Q: What does optB86b-vdW on r2SCAN geometries give for Ca migration by the vacancy mechanism in Mo3Si (Pm-3n) (on Mo's site, paired with a vacancy of Mo) (remark: not checked against measurements)?
A: The solute-vacancy binding energy (positive if they attract) is 1.50 eV.

Q: What does PBEsol on r2SCAN geometries give for vacancy-mediated Mg diffusion in HfB2 (P6/mmm) (on Hf's site, paired with a vacancy of Hf) (remark: not checked against measurements; may not be converged with the cell's size)?
A: The solute-vacancy binding energy (positive if they attract) is -0.37 eV.

Task: estimate the optB86b-vdW on r2SCAN geometries result for vacancy-mediated Cd diffusion in NbAl3 (I4/mmm) (on Al's site, paired with a vacancy of Al) (remark: not checked against measurements).
Answer: solute-vacancy binding energy (positive if they attract) -0.07 eV

Task: estimate the PBEsol on r2SCAN geometries result for vacancy-mediated Os diffusion in TaSi2 (P6222) (on Ta's site, paired with a vacancy of Ta) (remark: not checked against measurements).
Answer: solute-vacancy binding energy (positive if they attract) 0.38 eV

Task: estimate the RPBE on r2SCAN geometries result for V migration by the vacancy mechanism in RhSi (Pnma) (on Rh's site, paired with a vacancy of Rh, axes b < a < c) (remark: not checked against measurements).
Answer: solute-vacancy binding energy (positive if they attract) 0.22 eV

Q: What does r2SCAN give for vacancy-mediated Cd diffusion in HfN (Fm-3m) (on Hf's site, paired with a vacancy of Hf) (remark: not checked against measurements)?
A: The solute-vacancy binding energy (positive if they attract) is 0.03 eV.

Task: estimate the r2SCAN result for vacancy-mediated Be diffusion in NiSi (Pnma) (on Si's site, paired with a vacancy of Si, axes b < a < c) (remark: not checked against measurements).
Answer: solute-vacancy binding energy (positive if they attract) -0.14 eV

Q: What does r2SCAN give for vacancy-mediated Ti diffusion in RuSi (Pm-3m) (on Si's site, paired with a vacancy of Si) (remark: not checked against measurements)?
A: The solute-vacancy binding energy (positive if they attract) is 0.05 eV.